Within SevenNet-l3i5 (machine-learned potential), Cr2CoIrC (C2/m) is found to have an E$_{form}$ of -0.1 eV atom⁻¹.